DFT results

fifth intermediate in the aqueous cleavage of the Si-Si bond of SiF3-SiH3 (a cluster model of silicon) by NH2O⁻, 3 further explicit waters, etchant at 1 mol/L, associative path; at this point: with the bond broken and a new group on the center / ωB97M-V/SMD//B3LYP-D4 / net atomic charge of the silicon centre from intrinsic atomic orbitals 2.01 e / IAO charge q(Si) of the leaving atom -0.28 e
the third transition state in the aqueous cleavage of the Si-Ge bond of Si(GeH3)(OH)2-GeH3 (a cluster model of SiGe) by OH⁻, 4 further explicit waters, etchant at 1 mol/L, associative path; at this point: H transfer / ωB97M-V/SMD//B3LYP-D4 / net atomic charge of the silicon centre from intrinsic atomic orbitals 1.53 e / IAO charge q(Ge) of the leaving atom -0.09 e